DFT results

The band of the bend of OH bonded to Si and Zr (one mode per cell) at the reacting site after the step Zr-O-H* + HfCl4 → Zr-O-HfCl3* + HCl (earlier: ZrCl4 binds at O-H and loses Cl as HCl, then H2O replaces the grafted group's Cl with OH, releasing HCl (three times)) on SiO$_{2}$(101) (α-cristobalite, 4.9 single silanols/nm²) (cell area 1.6 nm²) was studied in DFT-PBEsol (remark: not checked against measurements; the product may have lower forms; rough, from few k-points), where its in-plane infrared intensity I$_{x}$ + I$_{y}$ per cell equals 100 km/mol.